| crystal | case | method | remark | X-ray absorption onset E_onset at the O K edge (0.25 Mb criterion) [eV] | center of gravity of the O K-edge absorption from 528 to 548 eV [eV] | E_peak (O K-edge XAS, peak 1 of 2) [eV] | O K-edge absorption peak energy (2nd of 2 peaks) [eV] |
|---|---|---|---|---|---|---|---|
| InGaZnO4 quenched into the amorphous state at 3 K ps⁻¹ | O atom (neighbours Ga at 1.90 Å (which has 4 O), Ga at 2.02 Å (5 O), In at 2.03 Å (4 O), Zn at 2.36 Å (5 O)), sample 5, generated by quenching, no defect introduced, smeared by 1 eV, energy axis anchored to the peak position measured for ZnO | LAK with a full core hole on r2SCAN geometries | such values missed their lab check; a learned potential made the glass | 531.20 | 538.65 | 535.5 | 542.9 |